Calculated properties

## Cs<sub>3</sub>MnCl<sub>7</sub> in No. 127
r2SCAN with spin–orbit coupling results
magnetic anisotropy energy density: -0.0057 MJ/m³
magnetic anisotropy energy (MAE): -0.012 meV per magnetic atom
magnetic polarization J (spin only): 0.10 T

## Ca<sub>6</sub>S<sub>5</sub> in No. 12
r2SCAN+rVV10 results
average electron effective mass: 0.61 m_e

## C<sub>12</sub>H<sub>11</sub>N<sub>3</sub>O<sub>5</sub> in No. 4
r2SCAN with spin–orbit coupling results
valence-band spin splitting Δ<sub>v</sub>: 0.00 meV
CB spin splitting: 0.00 meV

## LaGdNi<sub>4</sub>In<sub>2</sub> in No. 25
r²SCAN results
Ni–Ni nearest-neighbor distance: 2.51 Å
shortest Ni–In distance: 2.60 Å
shortest La–Ni distance: 2.67 Å
shortest Gd–Ni distance: 2.68 Å

## FrCmTe2 in P63/mmc
r2SCAN+rVV10 results
electron density-of-states effective mass: 0.84 m_e
effective density of states in the conduction band at 300 K: 1.9e+19 cm^-3
ΔE to next CB (same spin): 0.00 eV
effective mass of holes: 0.78 m_e
valence-band density-of-states effective mass: 2.2 m_e
valence-band effective DOS at 300 K: 8e+19 cm^-3

## TiCu<sub>2</sub>Zn in No. 216
r²SCAN results
position of the reflectivity dip: 460 nm
reflectance R(λ<sub>dip</sub>): 36 %

## Ni<sub>4</sub>PtGa in No. 74
r²SCAN results
plasma frequency: 4.14 eV
root mean square (RMS) electron velocity on the Fermi surface: 3.03 ×10⁵ m/s
interconnect figure of merit ρλ: 11.4 ×10⁻¹⁶ Ω m²
lowest plasma frequency ω<sub>p</sub>: 3.52 eV
largest principal value of ω<sub>p</sub>: 4.49 eV
product of bulk resistivity and mean free path (ρ<sub>0λ</sub>) along the optimal axis: 8.66 ×10⁻¹⁶ Ω m²

## Ac<sub>2</sub>ZnCoO<sub>6</sub> in No. 148
r2SCAN+U results
average net Bader charge per Zn atom: 1.41 e
average net Bader charge per Co atom: 1.65 e
average net Bader charge per Ac atom: 2.29 e
average net Bader charge per O atom: -1.27 e

## Co<sub>2</sub>Ni<sub>2</sub>Ir<sub>5</sub> in No. 12
r²SCAN results
absolute value of eQV_zz/h at the nickel nucleus: 3.69 MHz
highest zero-field quadrupole resonance frequency of the Ni nuclei: 1.97 MHz

## C<sub>4</sub>H<sub>9</sub>NO in No. 14
r2SCAN+rVV10 results
average volume of carbon atoms by Bader partitioning: 8.0 Å³
average volume of hydrogen atoms by Bader partitioning: 5.8 Å³
average volume of oxygen atoms by Bader partitioning: 16.5 Å³
average volume of nitrogen atoms by Bader partitioning: 17.6 Å³

## Ta2MoRh in Fm-3m
r²SCAN results
Ta 5d projected DOS at the Fermi level (states/eV per Ta atom): 0.79
Mo 4d projected DOS at the Fermi level (states/eV per Mo atom): 0.40
Rh 4d projected DOS at the Fermi level (states/eV per Rh atom): 0.88

## BiInS2 in C2/m
r2SCAN+rVV10 results
K<sub>0</sub>: 49 GPa

## URuSb<sub>2</sub> in No. 129
r²SCAN results
shear modulus: 56.7 GPa
elastic modulus: 139 GPa
Poisson ratio: 0.23
density: 10.6 g cm⁻³
inverse volume compressibility: 83.3 GPa
A^U: 0.34

## YIrPtSi<sub>2</sub> in No. 129
r²SCAN results
shear modulus: 82.0 GPa
elastic modulus: 214 GPa
Poisson ratio: 0.31
density: 10.5 g cm⁻³
inverse volume compressibility: 184 GPa
A^U: 0.06

## K<sub>4</sub>LiRh<sub>3</sub>O<sub>8</sub> in No. 166
r²SCAN results
convex hull distance ΔE<sub>hull</sub>: 0.0 meV/atom
atomisation energy per atom: 4.10 eV atom⁻¹
density: 4.99 g cm⁻³

## SrSnTeO<sub>6</sub> in No. 163
r²SCAN results
shortest Te–O distance: 1.94 Å
shortest Sn–O distance: 2.07 Å
shortest Sr–O distance: 2.55 Å